First-principles data

rhombohedral GaCdPSe in R3m, no. 160 | B3PW91 | computed smallest direct gap 1.801 eV
tetragonal Zn₂HgCdS₄ in I4̄2m, no. 121 | DFT-r2SCAN | electron effective mass 0.15 electron masses
rhombohedral CoLa₆O₁₂ in R3̄, no. 148 | PBEsol+SOC | largest spin moment on one atom 1.583 μB | largest orbital moment on one atom, in size 0.048 μB
A15 SnV₃, (001) in-plane biaxial strain of -0.5% | DFT-HSE06 | lowest optical phonon at the zone centre (negative if imaginary) 91.66 cm⁻¹
3R β-CuCNS in R3m, +2% uniaxial strain along [11-20] | DFT-HSE06 | computed band gap 3.42 eV; vs experiment: CuCNS (β, R3m): optical gap 3.6 eV (p-type, absorption edge at 345 nm, diffuse reflectance)
Zr3NiO in Cmcm, +2% biaxial strain in the (001) plane | DFT-HSE06 | lowest optical phonon at the zone centre (negative if imaginary) 81.04 cm⁻¹
orthorhombic Li₂KSb in Pmmn, no. 59 | DFT-PBEsol | bulk modulus 18 GPa
tetragonal InSrK₂ in P4/mmm, no. 123 | DFT-PBEsol | formation energy 0.14 eV per atom
rhombohedral ZnCdMgS₃ in R3m, no. 160, uniaxially strained by +2% along [112̄0] | DFT-HSE06 | computed band gap 2.83 eV
cubic BiY₃O in Pm3̄m, no. 221 | AM05 | density of states within about 0.4 eV of the Fermi level 0.965 states/eV per atom
hexagonal GaZnY in P6₃mc, no. 186, under 8 GPa | DFT-r2SCAN | lowest optical phonon at the zone centre (negative if imaginary) 129.0 cm⁻¹
SnTi3C2Ge2 in Pmm2 | optB88-vdW | density of states within about 0.2 eV of the Fermi level 0.755 states/eV per atom
trigonal GaMnInF₆ in P312, no. 149, (0001) plane strained biaxially by +3%, remaining dimensions unchanged | PBEsol+DMFT | largest lasting moment of a d shell in the paramagnet 4.928 μB | largest instantaneous moment of a d shell 4.935 μB
monoclinic Nb₂GaAlCa₂O₁₀ in C2, no. 5 | DFT-PBEsol | computed smallest direct gap 3.222 eV
MgCd2ZnTe4 in R3m | M06-2X | computed smallest direct gap 4.226 eV
BaScPd2Ga2 in P-3m1, on the lattice of BaYPd2Ga2 | DFT-PBEsol | resistivity from phonons at 300 K (in the basal plane) 40.46 μΩ cm | resistivity from phonons at 300 K (along c) 108.5 μΩ cm | electron-phonon coupling constant λ 0.588 | electrons' mean free path at 300 K 3.229 nm